formula, space group, case, method, remark, carbon-13 contact hyperfine coupling [MHz], axial component b of the carbon-13 hyperfine tensor (A∥ = a + 2b) [MHz]
C, Fd-3m, "Sc on C's site, charge 0, spin 1/2, about Cs symmetry, nucleus: C with 4 C at 1.52 to 1.55 Å, 2.23 Å from the atom with the most spin, mean of 2 alike", r²SCAN on HSE06 geometries, in a test radical the isotropic part was over 25% off the all-electron value, 31.1, 3.85
4H-SiC, -, "Rh interstitial, 4H polytype, charge +1, spin 1, about C3v symmetry, nucleus: C with 4 Si at 1.88 to 1.90 Å, 5.0 Å from the atom with the most spin, mean of 6 alike", r²SCAN on HSE06 geometries, the ground state is unsure; in a test radical the isotropic part was over 25% off the all-electron value, 3.76, 0.29